Simulation summary

rev-vdW-DF2 gives the CoSi(100) slab with one Sn atom substituted at the Co site 0.9 Å below its Co/Si-terminated surface (Sn does not stay on-site when relaxed) (remark: this method missed its lab check on pure metals; the clean slab may be magnetic) a substitution energy (Sn taken from solid α-Sn, Co returned to ferromagnetic solid Co) of 0.40 eV.
ωB97M-V//r2SCAN+rVV10 gives the etch step *TiF2 + HF(g) → *TiF2-F + H (on 1 O) (HF splitting its H-F bond) on F-terminated rutile TiO<sub>2</sub>(110) with terminal and bridging fluorine densities of 5.2 and 5.2 nm⁻², respectively (before the step, one Ti at the site has bonded neighbors O at 1.86, 1.90, 1.90, 2.02 Å and F at 1.97, 1.97 Å, simulation cell area 1.15 nm²) (remark: not checked against measurements; sensitive to the slab's thickness; the surface is metastable, as it has a lower form) an E<sub>a</sub> from the adsorbed state of 1.27 eV, a saddle-point energy relative to the separated reactants of 1.02 eV, a reverse activation energy of 0.47 eV and an overall barrier (largest rise from any state to a later one) of 1.27 eV.
r2SCAN+rVV10 gives monoclinic Hf<sub>0.5</sub>Zr<sub>0.5</sub>O<sub>2</sub> of space group P21/c doped with Sc at a 6.25% cation-site fraction and F at a 3.12% anion-site fraction (unstressed, disorder represented by a single Hf<sub>15</sub>Zr<sub>15</sub>Sc<sub>2</sub>O<sub>62</sub>F<sub>2</sub> quasirandom cell) an average dynamical charge of Sc, Born (transverse) of 3.95 e, an average dynamical charge of Hf, Born (transverse) of 5.15 e, an average dynamical charge of Zr, Born (transverse) of 5.23 e, an average dynamical charge of O, Born (transverse) of -2.59 e and an average dynamical charge of F, Born (transverse) of -1.51 e.
binary-encounter-Bethe (BEB) theory on Hartree-Fock orbitals with an ωB97M-V threshold gives gaseous Al(SiH3)Cl2 (name: dichloro(silyl)aluminium) (remark: not checked against measurements) a total electron impact ionisation cross-section at 12 eV of 0.268 Å², a total electron impact ionisation cross-section at 15 eV of 1.74 Å², a total electron impact ionisation cross-section at 20 eV of 5.22 Å², a total electron impact ionisation cross-section at 30 eV of 9.67 Å², a total electron impact ionisation cross-section at 50 eV of 12.7 Å² and a total electron impact ionisation cross-section at 70 eV of 13.0 Å².
DFT (LDA) gives wurtzite AlN alloyed with Lu at 33.3% of the cation sites (film orientation (0001), +2% biaxial strain, Al<sub>32</sub>Lu<sub>16</sub>N<sub>48</sub> simulation cell, one quasi-random structure) (remark: not checked against measurements) a longitudinal acoustic velocity along c (open circuit) of 6.37 km s⁻¹.
RPBE//r2SCAN+rVV10 predicts that the reaction O-Ru(C5H5)* + H2O → O-Ru(OH)* + CpH (co-reactant's ligand exchange; following O-H* + RuCp2 → O-Ru(C5H5)* + CpH; the grafted Ru is bonded to one O and one OH of the surface) on α-cristobalite SiO<sub>2</sub>(101) with single silanols (one OH per surface Si) at 4.9 per nm² (slab model with a 1.63 nm² lateral cell) (remark: r2SCAN+rVV10 missed its lab check on barriers; a lower path may exist; a spin crossing wasn't calculated) has an E<sub>a</sub> from the adsorbed state of 1.38 eV, a ΔE<sub>TS</sub> with reactants at infinite separation as reference of 0.89 eV, a reverse activation energy from an intermediate of 0.62 eV and an overall barrier height, largest energy difference between any state and a later, higher one, counting desorption of 2.82 eV.
rev-vdW-DF2//r2SCAN+rVV10 predicts that the etch step (*Ge)(*Si)(*SiH)SiF + HF(g) + H2O(g) → (*Ge)(*Si)SiF2 + *SiH2 + H2O(g) (HF breaking the Si-Si dimer bond, with H2O as the proton's relay; Ge in place of one of the site's Si neighbours) on Si(100)-(2×1) passivated with one H per dimer atom (two per dimer) (periodic surface cell, 1.18 nm² in area) (remark: r2SCAN+rVV10 missed its lab check on barriers) has an E<sub>a</sub> from the adsorbed state of 1.03 eV, a saddle-point energy relative to the separated reactants of 0.29 eV and a reverse reaction barrier with the products still adsorbed of 1.91 eV.
HSE06 + Boltzmann transport with a constant mean free path gives H<sub>5</sub>Li<sub>4</sub>Rh [I4/mmm] (r²SCAN geometry) (remark: the same calculation in r2SCAN missed its lab check) a 1/(e·abs(mean R<sub>H</sub>)) at 295 K of 2.90 ×10²² cm⁻³ and a μ<sub>H</sub>(295 K) per nm of mean free path of 1.10 cm2/V·s.
rev-vdW-DF2 predicts that adsorbed AlHCl on Co(0001) has a shortest adsorbate-to-substrate Al–Co bond distance of 2.44 Å, a shortest adsorbate-to-substrate Cl–Co bond distance of 2.41 Å, an Al–Cl bond distance in the adsorbate of 2.31 Å and an Al–H bond distance in the adsorbate of 1.59 Å.
r2SCAN on HSE06 geometries predicts that the As-H pair (As<sub>Si</sub>–H<sub>i</sub>) in 4H-CSi (4H polytype, charge +1, spin 1/2, on the quasi-cubic site of Si, about Cs symmetry, nucleus: C with 3 Si at 1.89 to 1.91 Å and 1 As at 1.92 Å, 1.92 Å from the atom with the most spin, mean of 2 alike) (remark: this charge is never the stable one; in a test radical the isotropic part was over 25% off the all-electron value) has an isotropic ¹³C hyperfine coupling constant of 20.3 MHz and an axial component b of the carbon-13 hyperfine tensor (A∥ = a + 2b) of 6.41 MHz.
scalar-relativistic ωB97M-V predicts that an isolated neutral Cr–Ga atom pair (spin-polarized (unrestricted), lowest state found) (remark: unlike r2SCAN's) has an excess of α over β electrons at an interatomic distance of 1.6 Å of 3.
CCSD(T)//PBE0-D3(BJ) gives the gas-phase reaction GaEt3 + H2O → GaEt2(OH) + C2H6 (remark: not checked against measurements) a heat of reaction at 298 K (ΔH, negative if exothermic) of -89.2 kJ/mol.